Computed values

compound; symmetry; theory; remark; result; experimental value
Pm-3m TmAu(111) on I4/mmm In(101); -; r2SCAN+rVV10; -; "work of separation 2.10 J m-2; minimum distance across the interface d_min 2.97 Å; contact potential -1.26 eV"; -
rhombohedral PdCoO2 (01-12)/cubic CdTe (110) stack, lattice match 2; -; r2SCAN+rVV10 with HSE06 band edges; this method failed a lab check: a barrier's change between two metals on one substrate; "electron Schottky barrier 0.110 eV; hole Schottky barrier 1.18 eV"; -
I4/mcm TiSb2(112) on Fm-3m Cu(111), fit 2; -; r2SCAN+rVV10; -; "work of separation 2.07 J m-2; minimum distance across the interface d_min 2.44 Å; contact potential -0.398 eV"; -
orthorhombic CaTiO3; Pnma; HSE06 hybrid DFT; -; computed minimum direct energy gap 3.92 eV; smallest direct gap = 3.5 eV (orthorhombic perovskite, Gamma-Gamma, approximate)
phosphorene monolayer/Pt (100); -; r2SCAN+rVV10; the sheet didn't stay whole; "unrelaxed work of separation W_sep 3.23 J m-2; vertical distance between the monolayer and the surface 2.03 Å; contact work function 5.81 eV; shift of the vacuum level caused by the 2D overlayer -1.43 eV"; -
fcc Pt (111)/scheelite CaWO4 (112), lattice match 2; -; r2SCAN+rVV10; this method failed a lab check: work of separation; work of separation 0.736 J m-2; -
Mo3Mn deposited on amorphous Al2O3; -; r2SCAN with HSE06 band edges; "a learned potential made the glass; doubtful"; hole Schottky barrier 4.50 eV; -
hexagonal Mg (10-11)/orthorhombic BiTi8O7 (010); -; r2SCAN+rVV10; -; "work of separation 1.28 J m-2; minimum distance across the interface d_min 1.95 Å; contact potential -0.302 eV"; -
P63/mmc Ti2GaN(0001) on I4122 CdAs2(100); -; r2SCAN+rVV10 with HSE06 band edges; this method failed a lab check: a barrier's change between two metals on one substrate; "electron Schottky barrier -0.140 eV; hole Schottky barrier 1.05 eV"; -
rhombohedral Pd20Te7 (10-11)/rhombohedral TlBiTe2 (11-20); -; r2SCAN+rVV10; -; "minimum distance across the interface d_min 2.64 Å; interface dipole potential step ΔV 0.330 eV"; -
Im-3m Na(111) on Fm-3m Au(111); -; r2SCAN+rVV10; -; "work of separation 1.50 J m-2; minimum distance across the interface d_min 2.84 Å; contact potential -2.50 eV"; -
In0.1875Al0.125Ga0.6875As–GaAsP (18.75% P) heterointerface, coherently strained to (001)-oriented GaAs; -; HSE06 + SOC; -; "CBO (GaAs0.8125P0.1875 relative to In0.1875Al0.125Ga0.6875As) 0.157 eV; VBO (In0.1875Al0.125Ga0.6875As relative to GaAs0.8125P0.1875) 0.0731 eV; computed band gap E_g of In0.1875Al0.125Ga0.6875As 1.23 eV; computed band gap E_g of GaAs0.8125P0.1875 1.46 eV"; -
Fm-3m CaO(100) on P-3m1 BaMg2Sb2(10-11), fit 2; -; r2SCAN+rVV10; -; "work of separation 0.571 J m-2; minimum distance across the interface d_min 2.05 Å; interface dipole potential step ΔV -1.48 eV"; -
Im-3m Na(100) on I-4 Cu2ZnGeTe4(001); -; r2SCAN+rVV10 with HSE06 band edges; this method failed a lab check: a barrier's change between two metals on one substrate; "electron Schottky barrier -0.0930 eV; hole Schottky barrier 0.482 eV"; -
tetragonal TiAl3 (001)/cubic GaAs (110); -; r2SCAN+rVV10; this method failed a lab check: work of separation; work of separation 2.04 J m-2; -
tetragonal Cu2CdGeSe4 (001) with a trigonal TiS2 (0001) overlayer; -; r2SCAN+rVV10 with HSE06 band edges; -; "VBO (TiS2 relative to Cu2CdGeSe4) 0.161 eV; CBO (TiS2 relative to Cu2CdGeSe4) -0.0522 eV"; -
Pna21 BeSiN2(100) on I41/a NbO2(100); -; r2SCAN+rVV10; -; "work of separation 1.76 J m-2; minimum distance across the interface d_min 1.59 Å; interface dipole potential step ΔV 0.917 eV"; -
cubic BaS (100)/orthorhombic BaSiO3 (001); -; r2SCAN+rVV10; -; "work of separation 0.817 J m-2; minimum distance across the interface d_min 2.64 Å; interface dipole potential step ΔV 0.903 eV"; -
KTaO3–Ba0.5Pb0.5TiO3 heterointerface, coherently strained to (001)-oriented KTaO3; -; a dielectric-dependent hybrid + SOC; this method failed a lab check: barrier for electrons; CBO (Ba0.5Pb0.5TiO3 relative to KTaO3) -0.224 eV; -
hexagonal CdSe (10-10)/monoclinic Y2SiO5 (10-1); -; r2SCAN+rVV10; -; "work of separation 0.654 J m-2; minimum distance across the interface d_min 2.22 Å; interface dipole potential step ΔV 0.419 eV"; -
BiOBr monolayer/NiAl (110); -; r2SCAN+rVV10 with HSE06 band edges; this method failed a lab check: a barrier's change between two contacts, against spectra; "electron Schottky barrier -0.126 eV; hole Schottky barrier 3.24 eV"; -
bcc Nb (110)/orthorhombic Al4CO4 (010); -; r2SCAN+rVV10; -; "minimum distance across the interface d_min 2.09 Å; interface dipole potential step ΔV 0.130 eV"; -
vertical YOBr/Bi2Te3 heterostructure of monolayers; -; r2SCAN+rVV10 with HSE06 band edges; -; CBO (YOBr relative to Bi2Te3) 2.84 eV; -
Cmcm TiSi2(001) on C2/m AlWO4(20-1); -; r2SCAN+rVV10; -; "minimum distance across the interface d_min 1.69 Å; interface dipole potential step ΔV -0.422 eV"; -
L12 VRh3 (110)/fluorite-type NiSi2 (110); -; r2SCAN+rVV10; -; "work of separation 4.39 J m-2; minimum distance across the interface d_min 2.31 Å; contact potential -0.390 eV"; -
orthorhombic SrHfO3 (001)/tetragonal AlInP2 (100) [zincblende (110)]; -; r2SCAN+rVV10; -; "work of separation 1.90 J m-2; minimum distance across the interface d_min 1.78 Å; interface dipole potential step ΔV -1.78 eV"; -
fcc Au (111)/rhombohedral ZnPdF6 (0001); -; r2SCAN+rVV10; this method failed a lab check: work of separation; work of separation 0.771 J m-2; -
GeSe monolayer/NiAl (110); -; r2SCAN+rVV10 with HSE06 band edges; "the sheet didn't stay whole; this method failed a lab check: a barrier's change between two contacts, against spectra"; "electron Schottky barrier 1.17 eV; hole Schottky barrier 0.697 eV"; -
monolayer MoSSe (Se side down) on NbN(100); -; r2SCAN+rVV10 with HSE06 band edges; this method failed a lab check: a barrier's change between two contacts, against spectra; "electron Schottky barrier 0.352 eV; hole Schottky barrier 1.60 eV"; -
orthorhombic NiSi (001)/rhombohedral CdCl2 (0001) stack; -; r2SCAN+rVV10 with HSE06 band edges; this method failed a lab check: a barrier's change between two metals on one substrate; "electron Schottky barrier 0.602 eV; hole Schottky barrier 4.26 eV"; -
trigonal BaMg2P2 (0001)/cubic Si (111); -; r2SCAN+rVV10; -; minimum distance across the interface d_min 2.37 Å; -
WSe2 monolayer/Ni (100); -; r2SCAN+rVV10 with HSE06 band edges; this method failed a lab check: a barrier's change between two contacts, against spectra; "electron Schottky barrier 0.846 eV; hole Schottky barrier 0.903 eV"; -